Simulation summary

We ran r²SCAN+SOC on C3 Ge2 Si3 [P3m1, #156] (+4.5% shear deformation between [112̄0] and [11̄00]) and found that its density of states N(E) averaged over approximately E_F ± 0.2 eV is 0.217 states/eV per atom, its ΔE vs. the undeformed cell is 9.349 meV atom⁻¹ and its shear stress is 5.141 GPa.

We ran revTPSS on As1 Cu1 Sb1 Sn1 [R3m, #160] and found that its density of states N(E) averaged over approximately E_F ± 0.2 eV is 0.468 states/eV per atom and its mean magnitude of the group velocity on the Fermi surface is 5.393 10⁵ m/s.

When hexagonal tungsten mononitride [P6̄m2, #187] (+1.5% shear deformation between [0001] and [11̄00]) is calculated with HISS, the density of states N(E) averaged over approximately E_F ± 0.2 eV is 0.418 states/eV per atom, the mean magnitude of the group velocity on the Fermi surface is 8.546 10⁵ m/s, the ΔE vs. the undeformed cell is 1.033 meV atom⁻¹ and the shear stress is 2.164 GPa.

When Au1 Cu1 Pd2 [P4/mmm, #123] is calculated with PBEsol+SOC, the density of states N(E) averaged over approximately E_F ± 0.2 eV is 0.724 states/eV per atom.

We ran GGA-PBEsol on hexagonal palladium monotelluride (uniaxial strain ∥ [0001]: -1.5%) and found that its density of states N(E) averaged over approximately E_F ± 0.2 eV is 0.509 states/eV per atom, its mean magnitude of the group velocity on the Fermi surface is 5.937 10⁵ m/s, its ΔE vs. the undeformed cell is 1.790 meV atom⁻¹ and its uniaxial stress (tension positive) is -1.900 GPa.

We ran r²SCAN on Mo1 Ta1 [Fd3̄m, #227] and found that its density of states N(E) averaged over approximately E_F ± 0.2 eV is 0.702 states/eV per atom, its mean magnitude of the group velocity on the Fermi surface is 6.814 10⁵ m/s, its G_VRH is 59.26 GPa, its Young's modulus E in the Hill approximation is 164.2 GPa, its elastic tensor component C11 is 364.4 GPa and its elastic tensor component C12 is 174.4 GPa.

We ran DFT-LDA on Ag1 In1 Sc2 [P4/mmm, #123] (at 1 GPa) and found that its density of states N(E) averaged over approximately E_F ± 0.2 eV is 0.895 states/eV per atom and its mean magnitude of the group velocity on the Fermi surface is 2.764 10⁵ m/s.

We ran MS-B86bl on Ge3 Si1 V1 W1 [Amm2, #38] and found that its density of states N(E) averaged over approximately E_F ± 0.2 eV is 0.355 states/eV per atom.

When Cr7 Mo1 [I4/mmm, #139] is calculated with HSE03, the density of states N(E) averaged over approximately E_F ± 0.2 eV is 0.398 states/eV per atom.

We ran HSE on F1 N2 Sr2 [C2/c, #15] and found that its density of states N(E) averaged over approximately E_F ± 0.2 eV is 0.165 states/eV per atom.

We ran r²SCAN+rVV10 on Ag1 Nb2 Ru1 [P4/mmm, #123] and found that its density of states N(E) averaged over approximately E_F ± 0.2 eV is 0.772 states/eV per atom and its mean magnitude of the group velocity on the Fermi surface is 5.034 10⁵ m/s.

When Hg2SeTe [R3m] is calculated with DFT-LDA, the density of states N(E) averaged over approximately E_F ± 0.2 eV is 0.462 states/eV per atom and the mean magnitude of the group velocity on the Fermi surface is 5.338 10⁵ m/s.

We ran r²SCAN+rVV10 on B20 nickel monosilicide and found that its density of states N(E) averaged over approximately E_F ± 0.2 eV is 0.311 states/eV per atom.

We ran DFT-LDA on VNb2CN2 [I4/mmm] (on the lattice of TiNb2CN2) and found that its density of states N(E) averaged over approximately E_F ± 0.2 eV is 0.553 states/eV per atom.

We ran GGA-PBEsol on Cu5 In1 [C2/m, #12] (biaxially strained by +3% in the (001) plane, cell otherwise fixed) and found that its density of states N(E) averaged over approximately E_F ± 0.2 eV is 0.324 states/eV per atom and its average in-plane stress (σ_xx + σ_yy)/2 (tensile > 0) is 7.870 GPa.

We ran r²SCAN on Ba2 In1 O1 Sr1 [P4/mmm, #123] and found that its density of states N(E) averaged over approximately E_F ± 0.2 eV is 0.686 states/eV per atom, its Drude ħω_p (rms average over x, y and z) is 2.812 eV, its unscreened plasma energy in the basal plane is 2.577 eV, its c-axis Drude plasma frequency is 3.230 eV, its orientation-averaged ρλ product is 23.48 10⁻¹⁶ Ω m² and its in-plane ρλ product is 27.77 10⁻¹⁶ Ω m².